A (010)-oriented surface of Ta2VO6 (space group C2/m, No. 12) (film 3.7 angstroms in thickness) was studied in PBEsol, where its conduction band minimum below the vacuum level equals 3.80 eV.
Within LDA, a (001)-oriented surface of CrAl12 (space group Im-3, No. 204) (film 3.7 angstroms in thickness) (remark: doubtful: it includes the strain energy of another functional's geometry) is found to have a surface energy σ of 1.47 J/m^2.
Within r2SCAN, a (100)-oriented surface of V8Mo3 (space group C2/m, No. 12) (film 10.7 angstroms in thickness) is found to have a calculated bandgap energy of 0.00 eV.
Within PBEsol, a neutral As monovacancy (next to 4 Ga and 2 In) in In4Ga3As2Sb5 (space group P1, No. 1) (28-atom simulation cell, with respect to the elemental phases) is found to have a formation energy of 0.62 eV.
Within PBEsol, a (11-20)-oriented surface of HgBiAs (space group R3m, No. 160) (film 10.0 angstroms in thickness) is found to have a calculated bandgap energy of 0.45 eV.
Mn substituting for Lu in M-type LuTaO4 (space group C2/c) (1 in 4) was studied in r2SCAN, where its substitutional energy equals 6.25 eV.
Within vdW-DF3-opt2, a (110)-oriented surface of Ba2V2O7 (space group C2/m, No. 12) (film 12.3 angstroms in thickness) is found to have a VBM depth below vacuum of 5.83 eV.
The (100) surface of NbNiAs (space group Pnma) (9.4 Å film) was studied in r2SCAN, where its surface energy σ equals 2.29 J/m^2.
Within LDA, Sn-site As in TaSn2 (space group P3_212, No. 153) (1/18 substitution) is found to have an average DOS within approximately ±0.4 eV of the Fermi level of 0.425 states/eV per atom.
Within GAM, S-site P in KScS2 (space group R-3m, No. 166) (1/14 substitution) is found to have a substitutional energy of 3.25 eV.
Ta2Nb3Fe (space group Cm) was studied in r2SCAN+rVV10, where its average DOS within approximately ±0.4 eV of the Fermi level equals 0.967 states/eV per atom, its spin polarisation in the vicinity of the Fermi level equals -3.34 % and its maximum local spin moment equals 1.987 Bohr magnetons.
Ir4NiCuGa2 (space group P4/mmm, No. 123) was studied in PBEsol, where its cell parameter a equals 4.201 angstrom and its c-axis length equals 5.944 angstrom.